According to r2SCAN, CoPd2Ag (R-3m) has a formation energy of 0.03 eV/atom. According to r²SCAN+rVV10, C10H8F3NO (P-1) has a formation energy of -0.42 eV/atom. At the r²SCAN+U level, K2PuO4 (I4/mmm) shows a formation energy of -2.46 eV/atom. At the r2SCAN level, LaGaF6 (Fm-3m) shows a formation energy of -3.62 eV/atom.